We ran r2SCAN meta-GGA on the columbite-type ZrTi₂O₆(110) surface and found that its ionization energy is 7.54 eV.
When Mo1 N2 Zr1 (space group P6₃/mmc) (ion: Cu, by: interstitial, directions: 1) is calculated with r2SCAN (on a learned potential's structures, which DFT didn't relax again where its forces were small, with any size correction from that potential's own relaxations), the migration barrier for interstitial Cu along the easiest path is 1.263 eV.
When Ba2AgScO4 (space group P4/mmm) (gap: HSE06) is calculated with the Bethe-Salpeter equation (on r2SCAN's bands), the binding energy of the lowest singlet exciton by the Bethe-Salpeter equation is 0.592 eV, the height of the first bright exciton above the lowest singlet is 75 meV, the separation of the lowest singlet from the first that isn't dark is 75 meV, the total oscillator strength of the first bright exciton is 0.30 per nm³, the best-polarised oscillator strength of the first bright exciton is 0.9 per nm³ and the height of the lowest singlet exciton above the lowest triplet is 145.6 meV.
We ran r2SCANh on In1 Nb4 O48 P8 S4 Sc3 (space group P1) and found that its volume is 14.5 Å³ per atom.